DFT results

formula; symmetry; system; functional; remark; result
Mo; Im-3m, #229; substitutional Pt on the Mo site at the 1/2⟨111⟩ edge dislocation, b = 1/2⟨111⟩, line direction ⟨112⟩, slip plane (110), defect spacing of 7.7 Å along the line; PBEsol; -; "d_NN(Pt) at the dislocation core 2.53 Å; Löwdin charge on Pt at the dislocation core 0.37 e; distance of the lowest-energy site from the dislocation core centre 0.7 Å; excess Voronoi volume of its most stable site in the clean dislocation core -3.3 %"
gas-phase reaction Sn(NEtMe)4 + H2O → Sn(NEtMe)3(OH) + HNEtMe; -; -; transition-state theory on PBE0-D3(BJ); "not checked against measurements; the reactants first form a complex; the barrier from the reactants' complex may be much higher"; "log10 of the pseudo-first-order rate coefficient (s⁻¹) at 200 °C under 100 Pa of the co-reactant 1.7; log10 of the pseudo-first-order rate coefficient (s⁻¹) at 300 °C under 100 Pa of the co-reactant 1.7; log10 of the pseudo-first-order rate coefficient (s⁻¹) at 400 °C under 100 Pa of the co-reactant 1.7"
SiF4 on the bare CoSi2(111) surface, terminated by a complete Si-Co-Si trilayer; -; coverage 0.91 per nm², reacted: split into SiF3 (on Co) and F (on Si), 1 Si-F bond opened; r2SCAN+rVV10; "not checked against measurements; other products may be lower"; reactive adsorption energy from the gas (negative if exothermic) -0.83 eV
gas-phase dissociation VO(OMe)2 → VO(OMe) + OCH3; -; -; ωB97M-V//ωB97X-D3(BJ); "not checked against measurements; unsure, as CCSD(T) disagrees"; D_0 4.09 eV
silyl-transfer reaction NbF5 + Si2Cl6 → Nb(SiCl3)F4 + SiCl3F in the gas phase; -; -; ωB97X-D3(BJ); -; "Nb-Si distance (new bond, first product) 2.59 Å; Mayer bond index for the Nb-Si bond formed in the first product 0.92; partial atomic charge (Hirshfeld) on Nb in product 1 0.95 e; new Si–F bond length in the second product 1.58 Å; Mayer's bond order for the new silicon-fluorine bond in the second-listed product 1.18; q_Hirshfeld(Si) in product 2 0.42 e"
initially unpassivated NiAl(110) with nitrogen adsorbed to an areal density of 17.3 atoms/nm²; -; surface area of 0.92 nm² per cell; r2SCAN+rVV10; a rebuilt layer, which a real surface needn't reach; "pre-modification mean Bader charge, lifted surface Ni bonded to 2 added N -1.81 e; ⟨q_Bader⟩ after modification, lifted surface Ni bonded to 2 added N 0.42 e; mean bond length before surface treatment for the retained back bonds to aluminum of a lifted surface nickel atom binding 2 added N 2.481 Å; d_avg of uncleaved nickel–aluminum back bonds once the surface is modified (lifted surface Ni carrying 2 added N) 2.997 Å"
clean (110)-oriented GaAs surface; -; Hf atom (bonded to 4 Cl, and to 2 As and Ga of the surface) of intact adsorbed HfCl4, adsorption density 0.74 nm⁻²; PBEsol ΔSCF on r2SCAN+rVV10 geometries; "not checked against measurements; less sure, as electrons probably drifted into a level that the hole pulls down; less sure for a transition metal in a compound"; Hf 4f7/2 core-level shift with respect to Hf bound to 4 Cl atoms in gaseous HfCl4 -2.17 eV
interstitial Cl in amorphous In-Ga oxide (In:Ga = 2:1); -; Fermi level at the conduction band minimum, against ½Cl2; HSE06; "a learned potential made the glass; not checked against measurements"; formation energy spread (1σ) over sites at charge -1 0.29 eV
gas-phase reaction Pb(OtBu)4 → Pb(OtBu)3 + OtBu; -; -; PBE0-D3(BJ); not checked against measurements; "bond-breaking enthalpy at 298 K 181.0 kJ mol⁻¹; reaction entropy change at 298 K, 1 bar 210 J/(mol K)"
a free-standing (011) film of 8 cation layers cut from polar orthorhombic (Pca21) ZrO2; -; polar axis c, at +1.5% biaxial strain, with 1 × (OH⁻ added on the positive face and H⁺ added on the negative face) per 39 Å² cell; r2SCAN+rVV10; "not checked against measurements; sensitive to the arrangement of H"; vacuum level (VL) offset of the +P face with respect to the −P face 1.38 eV
SiGe; F-43m, #216; primary knock-on germanium atom, 144-atom simulation box at 0 K, one trajectory at recoil energy 20.6 eV, 4 bonded Si neighbours, knock-on along [1 0.08 0.09] at 55° to the direction towards one of them, Si atom 4.4 Å forward along the recoil axis and 1.4 Å off it; r2SCAN molecular dynamics; -; PE at 667.76 fs, referenced to the perfect lattice 11.28 eV
bare Ru(0001); -; "reaction Ta(NMe2)5 → Ta(NMe2)4* + NMe2* (Ta(NMe2)5 = pentakis(dimethylamido)tantalum) at a full inhibitor layer of aniline (bound by aniline → C6H6N* + ½ H2; 1.9 per nm²), less one molecule per cell,, 1.57 nm² cell, gas at 10 Pa"; transition-state theory on r2SCAN+rVV10; "not checked against measurements; an unconfirmed saddle; the product can fall back, so it assumes a further step that takes 1 s; with estimated vibrations"; "log10(net TOF / s⁻¹) at 150 °C, without competing reactions 3.5; log10(net TOF / s⁻¹) at 250 °C, without competing reactions -0.5; log10(net TOF / s⁻¹) at 350 °C, without competing reactions -3.5"
•Si≡N3 defect near the interface of Si3N4 on polar-face GaN; -; 5.1 Å into the amorphous Si3N4 from interface 2, the N face, (000-1), of GaN against Si3N4, total charge 0, reaction: Si-H + H′2 → Si-H′ + HH′; r2SCAN; "one path at one site in one model; a route with other bond changes is lower; only H's modes are counted; not checked against measurements"; "ΔZPE of the forward barrier for H -0.095 eV; forward-barrier shift from zero-point motion with deuterium -0.067 eV; zero-point energy correction to the reverse barrier for hydrogen -0.095 eV; ΔZPE of the reverse barrier with deuterium -0.067 eV; ZPE(final state) − ZPE(initial state), H isotope -0.001 eV; reaction-energy shift from zero-point motion for ²H 0.000 eV"
the reaction MoO(OH)Cl* → MoOCl* + OH* on Mo/N-terminated β-Mo2N(001); -; -; harmonic transition-state theory on r2SCAN+rVV10//rev-vdW-DF2; the same calculation in rev-vdW-DF2 missed its lab check on barriers; "log10 of the rate constant of the forward reaction in s⁻¹ at 200 °C 5.8; log10 of the rate constant of the forward reaction in s⁻¹ at 300 °C 7.0; log10 of the rate constant of the forward reaction in s⁻¹ at 400 °C 7.9; log10 of the reverse rate constant in s⁻¹ at 300 °C, per site at unit coverages 9.4"
diamond cubic Si; Fd-3m; Pt on Si's site next to Zn on Si's site, net spin 0 μB at charge 0 and 1 μB at charge -1; DD-r2SCAN; such barriers missed their lab check, and real ones can be far lower; "electron capture barrier from Marcus theory (initial charge state 0) 0.03 eV; hole capture barrier from Marcus theory (initial charge state -1) 1.13 eV"
Ag6 cluster adsorbed on clean ZrN(100); -; most stable cluster geometry obtained, surface reaction not included; RPBE; "the same calculation in r2SCAN+rVV10 missed its lab check; a larger cell may hold a lower, longer shape; the program warned about an electronic state; a cluster changed between flat and heaped in this method"; binding energy of one atom to the rest of the adsorbed cluster, relative to an isolated adatom (positive if bound) 0.34 eV
an isolated pair of neutral Cl and Tc atoms; -; lowest electronic state found; scalar-relativistic r2SCAN; -; "HOMO eigenvalue at an interatomic distance of 1.2 Å -4.39 eV; HOMO eigenvalue at an interatomic distance of 1.3 Å -4.38 eV; HOMO eigenvalue at an interatomic distance of 1.4 Å -4.32 eV; HOMO eigenvalue at an interatomic distance of 1.5 Å -4.33 eV; HOMO eigenvalue at an interatomic distance of 1.6 Å -4.26 eV; HOMO eigenvalue at an interatomic distance of 1.8 Å -4.13 eV"
[Ti(C4H6NO4)(OH)3(H2O)] dissolved in water; -; "distorted octahedral, singlet, ligand bound by 1 amine N and 1 carboxyl O, protonated at carboxyl O; ligand, in any protonation state: L-aspartate"; ωB97M-V/SMD//B3LYP-D4 with no outer waters; -; "Ti–O(carboxyl) Wiberg bond index 0.48; Ti–ligand Wiberg bond order (amine N donor) 0.33; lowest Ti–OH Wiberg bond index 0.93; max. WBI(Ti–OH) 0.97; Wiberg bond order between Ti and coordinated water 0.23"
amorphous TiO2 with 4.1 OH per 100 Å² of surface; -; "reaction O-H* + Ru(tmm)(CO)3 → O-Ru(CO)3(tmm·H)* (Ru(tmm)(CO)3 = tricarbonyl(trimethylenemethane)ruthenium) at a full inhibitor layer of (dimethylamino)trimethylsilane (bound by SiMe3(NMe2) + H* → SiC3H9* + C2H7N; 3.4 per nm²), less one molecule per cell,, 1.46 nm² periodic slab, gas held at 10 Pa"; transition-state theory on optB88-vdW//r2SCAN+rVV10; "not checked against measurements; one patch of a glass that a learned potential made; with estimated vibrations"; "Arrhenius activation energy for reaction from the adsorbed state (250 °C) 0.57 eV; decadic logarithm of the rate coefficient in s⁻¹ for reaction out of the adsorbed state at 250 °C 5.9; log10 of the reverse rate constant in s⁻¹ at 250 °C 3.7; log10 of the forward rate per site in s⁻¹ at 250 °C, ignoring the reverse reaction -1.3"
gaseous AlCl2(NH2)⁻; -; doublet, anion of: amidodichloroaluminium; ωB97X-D3(BJ); -; "shortest central atom–ligand distance d(Al–Cl) 2.215 Å; longest Al–Cl distance from the central atom to a ligand 2.225 Å; distance between the aluminum and nitrogen atoms 1.831 Å; Cl-Al-Cl bond angle 108 °; minimum bond angle θ(Cl–Al–N) 105 °; θ_max(Cl–Al–N) 111 °"
Ruddlesden-Popper Sr3Zr2O7; -; (001) film at +2% biaxial strain, space group Cmc21, the ideal Ruddlesden-Popper cell's axes a ≤ b; PBEsol; the same calculation in PBEsol on the r2SCAN+rVV10 structure missed its lab check; "electronic contribution to the permittivity along a 4.37; high-frequency dielectric constant along b 4.37; optical-frequency dielectric constant for E ∥ c 4.31"
polar o-Hf0.5Zr0.5O2 with 6.25% of the cations replaced by La and 1.56% of the O sites left vacant as compensation; -; unstressed, one Hf15Zr15La2O63 special quasi-random structure, single-domain, long axis labelled 1, positive 3 along the polarization relative to the fluorite parent phase; LDA; not checked against measurements; "elastic tensor component C44 86 GPa; elastic tensor component C55 85 GPa; elastic tensor component C66 117 GPa"
dissociation of HSCH2CH2SH into HSCHCH2SH and H in the gas phase; -; parent molecule: 1,2-ethanedithiol; CCSD(T)//ωB97X-D3(BJ); not checked against measurements; D_0 3.96 eV
[Ni(NH2OH)2(H2O)4]²⁺ + NH2OH ⇌ [Ni(NH2OH)3(H2O)3]²⁺ + H2O in water; -; ligand, in any protonation state: hydroxylamine; r2SCAN-D4/SMD//B3LYP-D4 with no outer waters; "the same calculation in ωB97M-V/SMD missed its lab check; the method's mean absolute error on like measurements is 8.8 log units"; lg K for complex formation at 25 °C 3.2